DFT results

a-InGaZnO (In:Ga:Zn = 3:1:1), O atom (bonded to 3 In; 3.82 Å from the defect) at an O vacancy holding one H (charge +1; as H on metal; the missing O was bonded to 2 In and 1 Zn; nearest metals In at 1.8 Å, Zn at 1.9 Å, In at 2.1 Å, In at 3.3 Å and Zn at 3.4 Å) by LAK on r²SCAN geometries (remark: such values missed their lab check; a learned potential made the glass; includes a lasting rearrangement of the glass) -> nuclear quadrupole coupling constant C_Q of ¹⁷O -3.79 MHz